Calculated properties

Within r2SCAN meta-GGA, TiTaNb2N4 (P4/mmm) is found to have an electronic density of states near the Fermi level (within about 0.2 eV) of 0.433 states/eV per atom.

rocksalt zirconium mononitride (+4.5% (110) biaxial strain, out-of-plane dimension fixed) was studied in DFT (PBEsol), where its electronic density of states near the Fermi level (within about 0.2 eV) equals 0.353 states/eV per atom, its avg. Fermi velocity v_F equals 9.502 10⁵ m/s, its energy difference ΔE with respect to the unstrained lattice equals 84.62 meV atom⁻¹ and its average in-plane stress (tensile positive) equals 22.90 GPa.

Ag3Cu3Sn2 (P-6m2) was studied in r2SCAN+rVV10, where its electronic density of states near the Fermi level (within about 0.2 eV) equals 0.253 states/eV per atom.

Fe4Co3Ni (#65) was studied in DFT (PBEsol), where its electronic density of states near the Fermi level (within about 0.2 eV) equals 1.015 states/eV per atom, its spin polarization P close to the Fermi level equals -69.29 % and its maximum local spin moment equals 2.749 μB.